First-principles data

Q: What does r2SCAN+rVV10 with PBEsol's Born charges and ε∞ give for CaHfO3 with the perovskite structure ((001) film at -2% biaxial strain, space group P21/m, pseudocubic axes a ≤ b, single domain at 0 K and fixed strain) (remark: not checked against measurements)?
A: The out-of-plane dielectric constant between fields of ±1 MV/cm is 27.2, the induced out-of-plane polarisation at a field of 1 MV/cm is 2.32 μC cm⁻² and the ESD (1 MV/cm, field normal to film) is 1.16 J/cm³.

Q: What does optB88-vdW//rev-vdW-DF2 give for HCOOH* → HCOO* + H* on Mo(110) already carrying 8.9 × 10¹⁴ Cl adatoms/cm² (1.12 nm² cell) (remark: not checked against measurements; the layer rearranges into a higher form than its reference, and a lower one may exist)?
A: The reaction energy for separately adsorbed reactants and products is -0.17 eV.

Q: What does r2SCAN ΔSCF on r2SCAN+rVV10 geometries give for a surface Co atom (bonded to 7 Si, and to C of the adsorbate; 0.5 Å below the adsorbate-free surface's top heavy atom) beside reacted HCOOH (split into OH (on Si) and CHO (on Co and Si)) on clean Si-Co-Si trilayer-terminated CoSi2(111) (coverage 0.91 per nm²) (remark: its lab check passed, but had no case like this; other products may be lower)?
A: The Co 2p3/2 core-level shift with respect to the substrate line is 0.43 eV, the initial-state Co 2p3/2 chemical shift referenced to the substrate signal is 0.46 eV and the ΔBE_final(Co 2p3/2) vs. substrate peak is -0.03 eV.

Q: What does r2SCAN+rVV10 give for the removal of one surface atom as SO(g) on single-layer MoS2 after substitution of 2 O for each of 2.9 S atoms per nm² (1.40 nm² cell) (remark: not checked against measurements; a rebuilt layer, which a real surface needn't reach; an upper bound; its electronic state is in doubt; this coverage is unstable against its neighbours, or a lower structure was missed)?
A: The E_rem, lowest value among the sites found, any ligands sourced from the surface is 1.41 eV.